## BaFe(SeO₄)₂ in #2
r²SCAN+U results
single-crystal elastic constant C44: 35.0 GPa
single-crystal elastic constant C55: 31.0 GPa
single-crystal elastic constant C66: 31.6 GPa
single-crystal elastic constant C14: 13.9 GPa
single-crystal elastic constant C15: -0.9 GPa
single-crystal elastic constant C16: -1.2 GPa